Within HSE06 (partly with r²SCAN force constants) + T-matrix and Boltzmann transport, the point defect Mg(In) in bixbyite diindium trioxide [Ia-3] (In site with C2 symmetry, charge state -1, free-carrier scattering neglected, defect concentration 1 × 10²⁰ cm⁻³) (remark: the same calculation in r2SCAN missed its lab check on dopants that give free carriers; the defect's scattering is probably a little low) is found to have a lattice thermal conductivity at 300 K with a boundary scattering length of 20 nm of 3.62 W m-1 K-1, a lattice thermal conductivity at 300 K with a boundary scattering length of 100 nm of 5.95 W m-1 K-1 and a lattice thermal conductivity at 300 K with a boundary scattering length of 1000 nm of 9.84 W m-1 K-1.

Within rev-vdW-DF2, adsorbed SiH3 on Si-terminated NiSi2(111) is found to have a net atoms-in-molecules (AIM) charge of the adsorbate of 0.10 e, a work function shift on adsorption at 1 adsorbate per 1.15 nm² of -0.03 eV and a highest harmonic wavenumber of the adsorbate of 2141 1/cm.

the transition state for diffusion of H into the Si-terminated tetragonal MoSi2(112) surface (θ_H = 9.7 nm⁻² (8 atoms/cell), least-bound adatom between its lowest on-surface minimum and its lowest subsurface minimum at depth ≤ 2.15 Å, rest of the adlayer still adsorbed) was studied in rev-vdW-DF2, where its height of H relative to the top atomic plane of the clean surface equals -1.74 Å, its distance from the hydrogen atom to its nearest silicon neighbor equals 1.64 Å, its distance from the hydrogen atom to its nearest molybdenum neighbor equals 1.74 Å, its r(H···H) to the closest other H in the layer equals 3.87 Å and its Bader effective charge of H equals -0.64 e.

anatase TiO2:N,H (1 N replacing O, 1 interstitial H, 8-formula-unit cell) (lowest-energy configuration found, zero stress) was studied in DFT-PBEsol (remark: the same calculation in r2SCAN+rVV10 missed its lab check; these methods wrongly put other TiO2 phases below rutile), where its total-energy difference (this phase minus rutile) equals -68.5 meV per formula unit.

Within r²SCAN+rVV10, a t-HfO2 (001) slab in vacuum (P42/nmc, 6 cation layers) (2 O replaced with 2 NH per face per 25 Å² surface unit cell, indices based on a 3.6 × 3.6 × 5.2 Å unit cell) (remark: not checked against measurements; it may have no barrier to the lower form; only metastable) is found to have a deviation of the cation interplanar spacing d_1,2 from its bulk value (planes indexed from the surface, averaged over the two film surfaces) of -0.6 %, a deviation of the cation interplanar spacing d_2,3 from its bulk value (planes indexed from the surface, averaged over the two film surfaces) of 0.5 % and a deviation of the cation interplanar spacing d_3,4 from its bulk value (planes indexed from the surface, averaged over the two film surfaces) of 0.3 %.

subsurface interstitial N under the Rh(100) surface (1.7 N atoms/nm², most stable site up to 2.15 Å deep) was studied in rev-vdW-DF2, where its maximal displacement magnitude among host atoms equals 0.51 Å and its host-lattice strain energy equals 1.42 eV.

A V(C)-B(Si) pair in 4H-carborundum (on a hexagonal C lattice site and a quasi-cubic Si lattice site, total spin moment 1 μB in the 0 charge state and 0 μB in the -1 charge state) was studied in HISS (remark: such values missed their lab check), where its emission linewidth at 0 K for hole capture by the -1 charge state equals 0.41 eV.

The point defect Ru(i) in zincblende cadmium monosulfide [F-43m] (at the chemical-potential limit giving the lowest formation energy, Δμ(Ru) = 0 eV (elemental reference)) was studied in r²SCAN with HSE06 band edges (remark: a lower state may be missing; the defect may not keep this charge in a larger cell; an unsure finite-size correction; not checked against measurements), where its defect formation energy of the +4 charge state for EF at the valence band edge equals 0.75 eV.

An O atom (bonded to 1 In, 1 Ga and 1 Zn; 3.42 Å from the defect) at interstitial H (charge -1; as a hydroxyl; nearest metals Zn at 2.1 Å, Zn at 2.3 Å, Ga at 2.3 Å, In at 2.7 Å and In at 3.0 Å) in amorphous 2:1:1 indium-gallium-zinc oxide was studied in LAK on r²SCAN geometries (remark: such values missed their lab check; a learned potential made the glass; it may ionize in a larger cell; metals trap two of the electrons, and in HSE06 such forms are almost never as stable as charge +1), where its C_Q(¹⁷O) equals 4.04 MHz.

Within optB88-vdW//rev-vdW-DF2, MoCp2 adsorbed on Mo(110) (remark: the same calculation in rev-vdW-DF2 missed its lab check) is found to have a formation energy relative to Mo(s), CH4(g) and H2(g) of 8.41 eV.

vacant O site near the boundary between non-crystalline Al2O3 and non-crystalline InGa3Zn2O8 (d = 5.0 Å from interface 2 into a-InGa3Zn2O8, first shell 2 Ga / 2 Zn) was studied in DFT-HSE06 (remark: one site in one model; one charge is only metastable; the glass itself may hold the carrier; not converged with the cell's size; a lower structure may be missing; this method missed its lab check; includes rebonding), where its Franck–Condon (vertical) transition level from charge +1 to +2, above Ev of a-InGa3Zn2O8 equals 1.45 eV, its E_rel (q: +1 → +2, after the vertical transition) equals 1.94 eV and its 1D configuration coordinate offset ΔQ, charge states +2/+1 equals 15.0 amu^½ Å.

Within rev-vdW-DF2, cyclo[CH2CH2CH2CH2CH2]/θ-CuAl2(001) (Al-terminated) is found to have a max. C-C bond length (adsorbate) of 1.55 Å.